Simulation summary

Task: estimate the r2SCAN-D4//ωB97X-D3(BJ) result for the SnF4⁺ + AsH3 + 2e⁻ channel in electron ionization of gas-phase SnF4(AsH3) (remark: not checked against measurements).
Answer: thermochemical threshold at 0 K 14.11 eV

Q: What does HSE06//r2SCAN+rVV10 give for the removal of one surface atom as H2O(g) on otherwise bare amorphous Al2O3 slab carrying 9.9 adsorbed HCl per nm² (1.11 nm² cell) (remark: not checked against measurements; a rebuilt layer, which a real surface needn't reach; an upper bound; one patch of a glass that a learned potential made)?
A: The energy cost of removal at the easiest site found, with any ligands abstracted from the surface is 0.95 eV.